Simulation summary

crystal & space group & system & functional & remark & average hole effective mass (HSE06) [mₑ] & lab value \\
\hline
Sr2AuTaO6 & P21/m & - & HSE06 with spin-orbit coupling where it matters, averaged at 300 K, over all directions & - & 6.55 & - \\
GaSe2 & P-1 & - & HSE06 with spin-orbit coupling where it matters, averaged at 300 K, over all directions & - & 2.06 & - \\
ordered PbZr0.6Ti0.4O3 & Cm & - & HSE06 with spin-orbit coupling where it matters, averaged at 300 K & - & 0.75 & - \\
ordered RaHf0.75Ti0.25O3 & P4/mmm & carriers: holes & HSE06 with spin-orbit coupling where it matters, averaged at 300 K, over all directions & - & 1.33 & - \\
AgZnGaS3 & I-42d & carriers: holes & HSE06 with spin-orbit coupling where it matters, averaged at 300 K, over all directions & - & 1.35 & - \\
Ag2BeSnS4 & I-4 & - & HSE06 with spin-orbit coupling where it matters, averaged at 300 K, over all directions & - & 1.17 & - \\
wurtzite GaN & P63mc & - & HSE06 with spin-orbit coupling where it matters, averaged at 300 K, over all directions & - & 1.45 & hole mass 0.6 m_e (density-of-states) \\
In5S5Cl & P21/m & - & HSE06 with spin-orbit coupling where it matters, averaged at 300 K, over all directions & - & 1.21 & - \\
Ba2PrGaSe5 & Cmc21 & - & HSE06 with spin-orbit coupling where it matters, averaged at 300 K & without spin-orbit coupling & 0.69 & - \\
tricalcium dinitride & P-3m1 & - & HSE06 with spin-orbit coupling where it matters, averaged at 300 K, over all directions & - & 2.70 & - \\
germanium(IV) selenide & I-42d & carriers: holes & HSE06 with spin-orbit coupling where it matters, averaged at 300 K, over all directions & - & 0.752 & - \\
gamma-magnesium orthogermanate & - & - & HSE06 with spin-orbit coupling where it matters, averaged at 300 K, over all directions & - & 2.68 & - \\